First-principles data

Crystal; Symmetry; Case; Functional; Remark; Result
α-Al₂O₃; R3̄c, #167; Pt_Al, charge -3, Pt relaxed off the site, no free-carrier scattering, 1e20 defects/cm³; HSE06 (partly with r2SCAN force constants) + T-matrix and Boltzmann transport; "the same calculation in r2SCAN missed its lab check on dopants that give free carriers; the defect's scattering is probably a little low"; "mean inverse phonon lifetime at 2 THz from defect-induced force-constant changes alone 8.2 ns⁻¹; mean inverse phonon lifetime at 3 THz from defect-induced force-constant changes alone 50 ns⁻¹; mean inverse phonon lifetime at 4 THz from defect-induced force-constant changes alone 200 ns⁻¹; mean inverse phonon lifetime at 6 THz from defect-induced force-constant changes alone 380 ns⁻¹; mean inverse phonon lifetime at 8 THz from defect-induced force-constant changes alone 290 ns⁻¹; mean inverse phonon lifetime at 12 THz from defect-induced force-constant changes alone 300 ns⁻¹"
zinc-blende GaSb; F-43m; Hf on Ga's site, charge +1, no free-carrier scattering, 1e20 defects/cm³; PBEsol (partly with r2SCAN force constants) + T-matrix and Boltzmann transport; "the same calculation in r2SCAN missed its lab check on dopants that give free carriers; the defect's scattering is probably a little low; the host's gap nearly or wholly closes in this functional"; "mean inverse phonon lifetime at 0.5 THz from defect-induced force-constant changes alone 0.48 ns⁻¹; mean inverse phonon lifetime at 1 THz from defect-induced force-constant changes alone 20 ns⁻¹; mean inverse phonon lifetime at 1.5 THz from defect-induced force-constant changes alone 89 ns⁻¹; mean inverse phonon lifetime at 2 THz from defect-induced force-constant changes alone 54 ns⁻¹; mean inverse phonon lifetime at 3 THz from defect-induced force-constant changes alone 7.5 ns⁻¹"
BN; F-43m; interstitial Cr, neutral, 1e20 defects/cm³; PBEsol (partly with r2SCAN force constants) + T-matrix and Boltzmann transport; "the same calculation in r2SCAN missed its lab check; from a small supercell, whose images affect the defect strongly; rough, as a distortion around the defect is nearly unstable"; "mean inverse phonon lifetime at 3 THz from defect-induced force-constant changes alone 120 ns⁻¹; mean inverse phonon lifetime at 4 THz from defect-induced force-constant changes alone 680 ns⁻¹; mean inverse phonon lifetime at 6 THz from defect-induced force-constant changes alone 84 ns⁻¹; mean inverse phonon lifetime at 8 THz from defect-induced force-constant changes alone 130 ns⁻¹; mean inverse phonon lifetime at 12 THz from defect-induced force-constant changes alone 250 ns⁻¹; mean inverse phonon lifetime at 16 THz from defect-induced force-constant changes alone 220 ns⁻¹"
zinc-blende Ge₀.₅Si₀.₅; -; Mg_Si, ordered model, neutral, 2 unpaired electrons, 1e20 defects/cm³; HSE06 (partly with r2SCAN force constants) + T-matrix and Boltzmann transport; "the same calculation in r2SCAN missed its lab check; leaves out scattering by the defect's spin or reorientation; the change in the bonds probably reaches beyond the atoms calculated; rough, as its electronic state depends on the k-points; the real, disordered material conducts heat much less well"; "mean inverse phonon lifetime at 0.5 THz from defect-induced force-constant changes alone 0.046 ns⁻¹; mean inverse phonon lifetime at 1 THz from defect-induced force-constant changes alone 0.86 ns⁻¹; mean inverse phonon lifetime at 1.5 THz from defect-induced force-constant changes alone 7.0 ns⁻¹; mean inverse phonon lifetime at 2 THz from defect-induced force-constant changes alone 170 ns⁻¹; mean inverse phonon lifetime at 3 THz from defect-induced force-constant changes alone 100 ns⁻¹; mean inverse phonon lifetime at 4 THz from defect-induced force-constant changes alone 83 ns⁻¹"
rutile GeO₂; P4₂/mnm, #136; W_Ge, charge +1, 1 unpaired electron, no free-carrier scattering, 1e20 defects/cm³; PBEsol (partly with r2SCAN force constants) + T-matrix and Boltzmann transport; "the same calculation in r2SCAN missed its lab check on dopants that give free carriers; the defect's scattering is probably a little low; leaves out scattering by the defect's spin or reorientation"; "mean inverse phonon lifetime at 1.5 THz from defect-induced force-constant changes alone 0.16 ns⁻¹; mean inverse phonon lifetime at 2 THz from defect-induced force-constant changes alone 0.41 ns⁻¹; mean inverse phonon lifetime at 3 THz from defect-induced force-constant changes alone 2.1 ns⁻¹; mean inverse phonon lifetime at 4 THz from defect-induced force-constant changes alone 13 ns⁻¹; mean inverse phonon lifetime at 6 THz from defect-induced force-constant changes alone 23 ns⁻¹; mean inverse phonon lifetime at 8 THz from defect-induced force-constant changes alone 21 ns⁻¹"
cubic GaAs; -; Ta_Ga, charge +1, 1 unpaired electron, no free-carrier scattering, 1e20 defects/cm³; HSE06 (partly with r2SCAN force constants) + T-matrix and Boltzmann transport; "the same calculation in r2SCAN missed its lab check on dopants that give free carriers; the defect's scattering is probably a little low; leaves out scattering by the defect's spin or reorientation; from a small supercell, whose images affect the defect strongly; rough, as its distortion may be an artifact of one k-point; the force constants are rough"; "mean inverse phonon lifetime at 0.5 THz from defect-induced force-constant changes alone 0.077 ns⁻¹; mean inverse phonon lifetime at 1 THz from defect-induced force-constant changes alone 1.9 ns⁻¹; mean inverse phonon lifetime at 1.5 THz from defect-induced force-constant changes alone 23 ns⁻¹; mean inverse phonon lifetime at 2 THz from defect-induced force-constant changes alone 69 ns⁻¹; mean inverse phonon lifetime at 3 THz from defect-induced force-constant changes alone 42 ns⁻¹; mean inverse phonon lifetime at 4 THz from defect-induced force-constant changes alone 6.2 ns⁻¹"
wurtzite ZnO; P6₃mc, #186; Ba_Zn, neutral, 1e20 defects/cm³; r2SCAN + T-matrix and Boltzmann transport; this method missed its lab check; "mean inverse phonon lifetime at 1.5 THz from defect-induced force-constant changes alone 30 ns⁻¹; mean inverse phonon lifetime at 2 THz from defect-induced force-constant changes alone 160 ns⁻¹; mean inverse phonon lifetime at 3 THz from defect-induced force-constant changes alone 63 ns⁻¹; mean inverse phonon lifetime at 4 THz from defect-induced force-constant changes alone 45 ns⁻¹"
diamond cubic Si; Fd-3m; interstitial Al, charge +2, 1 unpaired electron, no free-carrier scattering, 1e20 defects/cm³; HSE06 (partly with r2SCAN force constants) + T-matrix and Boltzmann transport; "the same calculation in r2SCAN missed its lab check on dopants that give free carriers; leaves out scattering by the defect's spin or reorientation"; "mean inverse phonon lifetime at 1 THz from defect-induced force-constant changes alone 0.0065 ns⁻¹; mean inverse phonon lifetime at 1.5 THz from defect-induced force-constant changes alone 0.038 ns⁻¹; mean inverse phonon lifetime at 2 THz from defect-induced force-constant changes alone 0.16 ns⁻¹; mean inverse phonon lifetime at 3 THz from defect-induced force-constant changes alone 3.0 ns⁻¹; mean inverse phonon lifetime at 4 THz from defect-induced force-constant changes alone 32 ns⁻¹; mean inverse phonon lifetime at 6 THz from defect-induced force-constant changes alone 43 ns⁻¹"
C; Fd-3m; Se on C's site, charge +1, 1 unpaired electron, no free-carrier scattering, 1e20 defects/cm³; r2SCAN + T-matrix and Boltzmann transport; "this method missed its lab check on dopants that give free carriers; leaves out scattering by the defect's spin or reorientation"; "mean inverse phonon lifetime at 4 THz from defect-induced force-constant changes alone 3.5 ns⁻¹; mean inverse phonon lifetime at 6 THz from defect-induced force-constant changes alone 32 ns⁻¹; mean inverse phonon lifetime at 8 THz from defect-induced force-constant changes alone 240 ns⁻¹; mean inverse phonon lifetime at 12 THz from defect-induced force-constant changes alone 220 ns⁻¹; mean inverse phonon lifetime at 16 THz from defect-induced force-constant changes alone 110 ns⁻¹; mean inverse phonon lifetime at 24 THz from defect-induced force-constant changes alone 94 ns⁻¹"
c-In₂O₃; -; Ni_In, S6-symmetric In site, charge -1, 2 unpaired electrons, no free-carrier scattering, 1e20 defects/cm³; HSE06 (partly with r2SCAN force constants) + T-matrix and Boltzmann transport; "the same calculation in r2SCAN missed its lab check on dopants that give free carriers; the defect's scattering is probably a little low; leaves out scattering by the defect's spin or reorientation"; "mean inverse phonon lifetime at 0.5 THz from defect-induced force-constant changes alone 0.0033 ns⁻¹; mean inverse phonon lifetime at 1 THz from defect-induced force-constant changes alone 0.056 ns⁻¹; mean inverse phonon lifetime at 1.5 THz from defect-induced force-constant changes alone 0.31 ns⁻¹; mean inverse phonon lifetime at 2 THz from defect-induced force-constant changes alone 1.1 ns⁻¹; mean inverse phonon lifetime at 3 THz from defect-induced force-constant changes alone 11 ns⁻¹; mean inverse phonon lifetime at 4 THz from defect-induced force-constant changes alone 20 ns⁻¹"
AlSb; F4̄3m, #216; Mgᵢ, charge +2, no free-carrier scattering, 1e20 defects/cm³; PBEsol (partly with r2SCAN force constants) + T-matrix and Boltzmann transport; "the same calculation in r2SCAN missed its lab check on dopants that give free carriers; the defect's scattering is probably a little low"; "mean inverse phonon lifetime at 0.5 THz from defect-induced force-constant changes alone 0.013 ns⁻¹; mean inverse phonon lifetime at 1 THz from defect-induced force-constant changes alone 0.44 ns⁻¹; mean inverse phonon lifetime at 1.5 THz from defect-induced force-constant changes alone 12 ns⁻¹; mean inverse phonon lifetime at 2 THz from defect-induced force-constant changes alone 57 ns⁻¹; mean inverse phonon lifetime at 3 THz from defect-induced force-constant changes alone 59 ns⁻¹"
ZnInGaO₄; R3m, #160; Fe_Ga, ordered model, neutral, 5 unpaired electrons, 1e20 defects/cm³; PBEsol (partly with r2SCAN force constants) + T-matrix and Boltzmann transport; "the same calculation in r2SCAN missed its lab check; leaves out scattering by the defect's spin or reorientation; the real, disordered material conducts heat much less well"; "mean inverse phonon lifetime at 0.5 THz from defect-induced force-constant changes alone 0.00089 ns⁻¹; mean inverse phonon lifetime at 2 THz from defect-induced force-constant changes alone 0.28 ns⁻¹"